First-principles data

Al cluster of 4 atoms on the Si(111) surface, each top Si site bearing a single CH3, lowest heaped or upright form by r2SCAN+rVV10 -> minimum Al–Al distance within the cluster 2.52 angstrom, distance to the nearest surface H atom 2.47 angstrom, Bader net charge on the supported cluster (positive = electron-deficient) 0.07 e, net Hirshfeld spin moment of the cluster 0.0 μ_B, binding energy of the cluster to the surface, relative to the free cluster in the same frozen geometry (positive if bound) 0.31 eV